Simulation summary

According to r2SCAN meta-GGA, an O atom (bonded to 2 Ga and 2 Zn; 3.56 Å from the defect) at interstitial H (charge +1; as a hydroxyl; nearest metals Ga at 2.4 Å, Zn at 2.5 Å, Zn at 2.6 Å, In at 2.9 Å and Zn at 2.9 Å) in amorphous InGaZnO4 cooled from the melt at 270 K/ps (remark: not checked against measurements; a learned potential made the glass; includes a lasting rearrangement of the glass; without the cell's charged background, about 0.2 eV higher per unit of positive charge; with the core hole its sign may differ) has an initial-state O 1s core-level shift (CLS) from the mean O binding energy in the defect-free film of 0.45 eV and an initial-state O 1s core-level binding energy shift relative to the same atom in the defect-free structure of 0.21 eV.